Computed values

crystal & space group & functional & avg. distance from Co to its 13 NNs [Å] & avg. distance from Ru to its 13 NNs [Å] \\
\hline
Co3RuNi4Si4 & Pm, No. 6 & r²SCAN & 2.557 & 2.588 \\